Calculated properties

SrZnH2F2 in Cmmm by DFT-PBE (remark: doubtful: it includes the strain energy of another functional's geometry) → formation energy per atom -1.48 eV per atom
SrNdCoO4 in Cmcm by PBE+U → unit-cell edge length a 5.459 Å, unit-cell edge length b 12.71 Å, c-axis lattice parameter 5.349 Å
ordered Ba0.5Sr0.5TiO3 in Fm-3m by hybrid DFT (HSE06) → calculated energy gap 3.25 eV; vs expt.: Ba0.5Sr0.5TiO3 (alloy, Pm-3m): optical gap = 3.05 eV (film, spin-coated at 5500 rpm on Si, annealed at 850 C, Tauc plot from reflectance)
CaCdCo4O8 in F-43m, at 10 GPa by DFT-PBE (remark: doubtful) → harmonic mean of the directional hole effective masses 5.451 mₑ
LiNbS2 in P-6m2, -1.5% (0001) biaxial strain, out-of-plane dimension fixed by DFT-PBEsol → average nearest-neighbor distance ⟨dNN⟩ 2.451 Å, min. Nb–1NN distance 2.454 Å, longest center-to-vertex distance in the Nb coordination polyhedron 2.520 Å
ilmenite-type LiNbO3 in R-3 by GW (G0W0 from PBEsol) → calculated minimum direct band gap 5.788 eV; vs expt.: LiNbO3 (R3c): smallest direct gap = 4.3 eV (single crystal, 298 K, direct transition)
ordered PtPdGe0.5Si1.5 in Pm by optB88-vdW → mean density of states in a window of roughly ±0.2 eV centred on EF 0.259 states/eV per atom
ordered Ge2.5Si0.5N4 in R-3m, biaxial ε∥ = -1.6%, (0001) plane by PET-OMat-S (machine-learned potential) → energy relative to the unstrained structure 9.743 meV atom⁻¹, mean in-plane normal stress in the tension-positive convention -10.39 GPa
ε-CoSi by GFN1-xTB (tight binding) → lowest Γ-point phonon frequency excluding acoustic modes (imaginary reported as negative) 167.2 cm^-1
L10 FePd by MEAM (force field) → volume 13.7 Å³/atom
Ga4Sn3Pb in I-42m by RPBE → volume 26.2 Å³/atom
GeSi2 in C2/c, -1.2% biaxial strain in the (001) plane by DFT-PBE → volume 21.1 Å³/atom
CdMnSeTe in R-3m by DFT (LDA) → formation energy per atom -0.11 eV per atom
Al2GaAs3 in I-4m2 by SevenNet-0 (machine-learned potential) → volume 23.6 Å³/atom
TiSi2O6 in C2/c by DFT-PBE → calculated energy gap 3.38 eV
KLaV2O6 in P4/mmm by MACE-MPA-0 (machine-learned potential) → shear modulus (VRH average) 71.35 GPa, Young's modulus E in the Hill approximation 188.0 GPa, c11 239.3 GPa, c12 133.9 GPa, c13 135.6 GPa, c33 259.4 GPa
HgSnBr6, two-dimensional (2D) nanosheet by DFT-PBE → E_vac − E_CBM 5.18 eV
Li4CuMnO4 in P2/m by r2SCAN+rVV10 → mean density of states in a window of roughly ±0.2 eV centred on EF 0.271 states/eV per atom, spin polarisation in the vicinity of the Fermi level -100 %, maximum atom-resolved spin moment 3.132 μ_B
Fe3AlGe in Pm-3m by PET-OMat-S (machine-learned potential) → formation energy per atom 0.78 eV per atom
MnCo3 in P4/mmm, biaxial ε∥ = -2%, (001) plane by DFT-PBE → volume 11.4 Å³/atom
ZrWGe2 in Pmmn by DFT-PBEsol → volume 16.6 Å³/atom
ordered Sn0.1Si0.4Ge0.5 in Cm by DFT-PBE (remark: doubtful) → me* 0.18 mₑ
ScTiN2 in P3m1 by PET-OMat-S (machine-learned potential) → formation energy per atom -1.88 eV per atom
ZrMoTi2Si4 in Pmmm by DFT-PBEsol → ρ_calc 5.455 g/cm³, average nearest-neighbor distance ⟨dNN⟩ 2.575 Å, unit-cell edge length a 3.581 Å, unit-cell edge length b 4.457 Å, c-axis lattice parameter 7.538 Å, average nearest-neighbor distance at the 12-coordinate Mo site 2.824 Å